Simulation summary

CO2 adsorbed on Ru(0001) precovered with 9.8 CO per nm² (1.02 nm² cell) was studied in rev-vdW-DF2 (remark: this method missed its lab check on clean surfaces; it binds differently on the clean surface), where its change in adsorption energy relative to the clean surface (positive = weaker binding) equals 0.02 eV.